DFT results

Q: What does r2SCAN+rVV10 give for N substituting for O at the 180° domain wall on (010) in ferroelectric orthorhombic (Pca2_1) HfO₂ (with the tetragonal pattern kept and the polar layers in register, at +1% biaxial strain across the polar axis, charge -1, defect at (0.25, 0.75, 0.25) of the non-polar parent's cell, 3-fold O site, one defect per 53 Å² of wall, wall moving with oxygen staying in its cation tetrahedron) (remark: not checked against measurements; uncorrected for its images' field, which can attract the wall)?
A: The Ea for the wall step through the defect, easier direction is 0.061 eV, the domain-wall step barrier through the defect, harder direction is 0.063 eV, the overall activation energy for the domain wall to cross the defect, easier direction is 0.399 eV and the overall migration barrier of the domain wall past the defect in the harder direction is 0.400 eV.